Computed values

β-Si₃N₄ (P6₃/m, #176), external pressure of 7.5 GPa; HSE06@PBE; theoretical band gap 5.88 eV [measured: Si3N4 (amorphous) at ambient pressure: band gap 5.0 eV (approximate value)]
Ti₄Si₃Ge (C2/m, #12); PBE; volume 15.0 A^3/atom